* a-InGaO (In:Ga = 3:1), In atom (bonded to 6 O; 2.92 Å from the defect) at interstitial H (charge -1; as H on metal; nearest metals In at 1.8 Å, Ga at 2.1 Å, In at 2.7 Å, In at 2.9 Å and In at 3.3 Å): DFT-r2SCAN (remark: not checked against measurements; a learned potential made the glass; usually not the lowest form at this charge; without the cell's charged background, about 0.2 eV higher per unit of positive charge; with the core hole its sign may differ) initial-state ΔBE(In 1s) vs. the In mean in the defect-free film 0.27 eV, initial-state indium 1s core-electron binding energy minus that of the same atom without the defect -0.09 eV
* a-InGaO (In:Ga = 2:1), In atom (bonded to 5 O; 2.86 Å from the defect) at an O vacancy holding two H (charge +2; as one H on metal and a hydroxyl; the missing O was bonded to 2 In and 2 Ga; nearest metals Ga at 1.9 Å, In at 2.2 Å, In at 2.3 Å, Ga at 3.3 Å and Ga at 3.5 Å): DFT-r2SCAN (remark: not checked against measurements; a learned potential made the glass; without the cell's charged background, about 0.2 eV higher per unit of positive charge; with the core hole its sign may differ) initial-state ΔBE(In 1s) vs. the In mean in the defect-free film 0.03 eV, initial-state indium 1s core-electron binding energy minus that of the same atom without the defect 0.19 eV
* amorphous mixed oxide of indium, gallium and zinc in the atomic proportions 3:1:1, In atom (bonded to 5 O; 3.67 Å from the defect) at an O vacancy holding one H (charge +1; as H on metal; the missing O was bonded to 1 In and 2 Ga; nearest metals Ga at 1.9 Å, Ga at 2.2 Å, In at 2.8 Å, In at 3.4 Å and In at 3.5 Å): DFT-r2SCAN (remark: not checked against measurements; a learned potential made the glass; without the cell's charged background, about 0.2 eV higher per unit of positive charge; with the core hole its sign may differ) initial-state ΔBE(In 1s) vs. the In mean in the defect-free film -0.47 eV, initial-state indium 1s core-electron binding energy minus that of the same atom without the defect -0.09 eV
* amorphous In2O3 (a-In2O3), In atom (neighbours O at 2.16, 2.19, 2.21, 2.24 and 2.36 Å; H at 1.94 Å; nearest metal In at 2.96 Å; 1.94 Å from the defect) at interstitial H (charge -1; as H on metal; nearest metals In at 1.9 Å, In at 2.1 Å, In at 2.9 Å, In at 3.3 Å and In at 3.4 Å): DFT-r2SCAN (remark: not checked against measurements; a learned potential made the glass; usually not the lowest form at this charge; without the cell's charged background, about 0.2 eV higher per unit of positive charge; with the core hole its sign may differ) initial-state ΔBE(In 1s) vs. the In mean in the defect-free film 0.21 eV, initial-state indium 1s core-electron binding energy minus that of the same atom without the defect -0.16 eV